Simulation summary

Within r2SCAN on HSE06 geometries, a substitutional Cu impurity at the Ti site in anatase (O₂Ti) (charge +1, spin 2, about Cs symmetry, nucleus: Ti with 6 O at 1.84 to 2.28 Å, 3.32 Å from the atom with the most spin) (remark: hardly checked against measurements for such a metal; a lower, rearranged state exists; in a test radical the isotropic part was over 25% off the all-electron value) is found to have an isotropic hyperfine parameter a for ⁴⁷Ti of 2.47 MHz and an A_dip(⁴⁷Ti) (A∥ = A_iso + 2A_dip) of 0.06 MHz.